{"compound": "InP (indium monophosphide)", "space_group": "F-43m, #216", "system": "in shear on (001) along [100], other stresses relaxed", "method": "DFT-r2SCAN", "remark": "this method missed its lab check", "ideal-strength-to-shear-modulus ratio": 0.250}
{"compound": "Ga2O3 (gallium sesquioxide)", "space_group": "C2/m, #12", "system": "β-gallia-type structure, axes b < c < a, β = 104°, in shear on (100) along [010], other stresses relaxed", "method": "DFT-r2SCAN", "remark": "this method missed its lab check; the functionals may not fail in the same way; in r2SCAN an instability sets in before the peak", "ideal-strength-to-shear-modulus ratio": 0.140}